ScZrN (space group P3m1)
functional: r2SCAN+D3(BJ)-ATM
mean density of states in a window of roughly ±0.4 eV centred on E_F: 0.693 states/eV per atom